Calculated properties

1. FeNb2O3 in P4/mmm, No. 123: r2SCAN volume per atom 11.8 Å^3/atom